N12 run on Mg6SSe5 [C2/m] finished: volume = 19 Å³ per atom
HSE12s run on TiRh3 [Pm-3m], In substituting for Ti, 1 in 8 finished: density of states within about 0.4 eV of the Fermi level = 0.562 states/eV per atom
PET-OMAD-S (machine-learned potential) run on MgCdSSe [Cm] finished: bulk modulus = 52 GPa
r²SCAN run on CaScHf2N4 [Imma], neutral Hf vacancy (site 2 of 2), 32-atom cell, from the pure elements finished: formation energy = 7.0 eV
PET-OMat-S (machine-learned potential) run on SrCuInSe3 [Cmcm] finished: elastic Debye temperature = 153.9 K
r²SCAN run on Zr2AuGe2 [P4/mbm] finished: lattice constant a = 6.867 Å, lattice constant c = 3.904 Å
OFR2 run on ZrTi5Ge3 [Amm2] (remark: doubtful: it includes the strain energy of another functional's geometry) finished: energy of mixing from Zr2Ge and Ti2Ge in the P-62m structure = 64.94 meV/atom
r²SCAN run on Zr6PtSb2 [P31m] finished: density of states within about 0.4 eV of the Fermi level = 0.660 states/eV per atom
PBEsol0 run on Cd5Zn3S6Te2 [R3m], Hg substituting for Cd (site 5 of 5), 1 in 15 finished: computed widest gap near the Fermi level = 0.859 eV, computed gap between filled and empty levels = 0.859 eV
GGA-PBEsol run on RuRhCoAl (11-20) surface [P3m1], 6.8 Å thick finished: work function = 4.5 eV
GGA-PBEsol run on RbTeS2 [P1] finished: static dielectric constant = 17
LDA run on MAX-phase Ta2GaC finished: density of states within about 0.4 eV of the Fermi level = 0.363 states/eV per atom
HSE run on Pt2Si3 [P63/mmc], substitutional Ni on the Si site (4-fold site), site fraction 1/18 finished: density of states within about 0.4 eV of the Fermi level = 0.243 states/eV per atom
LDA+U run on AmCl3 (0001) surface [P63/m], 4.1 Å thick (remark: doubtful: the result may have an error that comes from the set-up or the analysis) finished: largest spin moment on one atom = 5.685 μB
HSE run on Ag4Al5 (100) surface [P-1], 4.0 Å thick finished: computed band gap = 0.0 eV
r²SCAN run on ScTi2Co3 [P4/mmm], neutral vacant Sc site, calculated in a cell of 24 atoms (remark: doubtful) finished: mean outward shift of the defect site's first shell of neighbours = 0.006 Å, largest shift of a host atom = 0.089 Å
HSE12 run on Fr2PoCl4Br2 (101) surface [I4/mmm], 12.4 Å thick (remark: doubtful: it includes the strain energy of another functional's geometry) finished: surface energy = 0.0 J/m²
WC run on Ru4IrNi2 [P3m1] finished: density of states within about 0.4 eV of the Fermi level = 1.148 states/eV per atom
r2SCAN+D3(BJ)-ATM run on BaBiO3 [R3], substitutional Sn on the Bi site (site 2 of 2), site fraction 1/8 finished: substitution energy = -2.1 eV
r²SCAN run on WAu4 [I4/m] finished: formation energy = 0.4 eV per atom
HSE12s run on WCoGe [P-62m], (10-10) surface, 10.4 Å film finished: computed band gap = 0.0 eV
HSE run on Sn3Sb4 [C2/m], substitutional Bi on the Sn site (site 1 of 3), site fraction 1/18 finished: density of states within about 0.4 eV of the Fermi level = 0.323 states/eV per atom
MS-PBEl run on HfPo (11-20) surface [P63/mmc], 9.3 Å thick finished: computed band gap = 0.0 eV
r²SCAN run on CaAu7 [Fm-3m], neutral vacant Au site (next to 12 Au), calculated in a cell of 32 atoms finished: density of states within about 0.4 eV of the Fermi level = 0.332 states/eV per atom